DFT results

* Ge1 La1 Pd2 Sb1 [P4/nmm, #129]: r²SCAN+rVV10 K$_{0}$ 112 GPa
* B6 Nb2 V1 [P6/mmm, #191]: r²SCAN+rVV10 K$_{0}$ 298 GPa
* Ba3 O6 Y2 [I4/mmm, #139]: DFT-r2SCAN K$_{0}$ 91 GPa
* AgZn2InS4 [I-4]: DFT-r2SCAN K$_{0}$ 70 GPa